Computed values

## gas-phase dissociative electron attachment e⁻ + GeMeF2 → GeMeF + F⁻
PBE0-D3(BJ)//ωB97X-D3(BJ) results
remark: not checked against measurements
thermochemical threshold at 0 K: 0.63 eV

## gas-phase dissociative electron attachment e⁻ + HfPh(OMe)3 → HfPh(OMe)2⁻ + OCH3
ωB97M-V//ωB97X-D3(BJ) results
remark: not checked against measurements
thermochemical threshold at 0 K: 4.90 eV